Computed values

Q: What does PBEsol ΔSCF on r2SCAN+rVV10 geometries give for a C atom (in CH4Al; bonded to 3 H and Al) of the adsorbed product of the step O-AlMe(OiPr)* → O-AlHMe* + Me2C=O (earlier: AlMe2(OiPr) monomer binds at O-H and loses Me as CH4) on (101) surface of α-cristobalite SiO2 with a single-silanol density of 4.9 nm⁻² (coverage 0.61 per nm²) (remark: its lab check passed, but had no case like this; the product may have lower forms)?
A: The C 1s BE (vs. E_vac of the adsorbate-free surface, one-point calibration to experiment) is 289.02 eV.

Q: What does PBEsol ΔSCF on r2SCAN+rVV10 geometries give for a C atom (in C4H10O2Sb; bonded to 3 H and C; one of 2 alike) of the adsorbed product of the step O-H* + Sb(OEt)3 → O-Sb(OEt)2* + EtOH on hydroxylated α-Al2O3(0001) surface with 15.3 bridging OH groups per nm² (coverage 0.73 per nm²) (remark: its lab check passed, but had no case like this; the product may have lower forms; less sure, as electrons probably drifted into a level that the hole pulls down)?
A: The C 1s BE (vs. E_vac of the adsorbate-free surface, one-point calibration to experiment) is 289.31 eV.

Task: estimate the HSE06 ΔSCF on r2SCAN+rVV10 geometries result for a C atom (in C5H5Mg; bonded to H, 2 C and Mg; one of 5 alike) of the adsorbed product of the step O-H* + MgCp2 → O-Mg(C5H5)* + CpH on hydroxylated m-HfO2(-111) termination (per nm²: 2.3 terminal OH, 2.3 μ-OH, 2.3 H2O) (coverage 0.76 per nm²) (remark: its lab check passed, but had no case like this; the product may have lower forms).
Answer: C 1s BE (vs. E_vac of the adsorbate-free surface, one-point calibration to experiment) 288.90 eV